Calculated properties

1. trigonal NbMoCN (P3m1): GGA-PBE elastic stiffness c13 173.7 GPa, elastic stiffness c33 743.3 GPa, elastic stiffness c44 248.0 GPa, Voigt-Reuss-Hill Poisson ratio ν_VRH 0.241, polycrystalline P-wave velocity 8.350 km/s, transverse wave speed c_T in a polycrystalline solid 4.876 km/s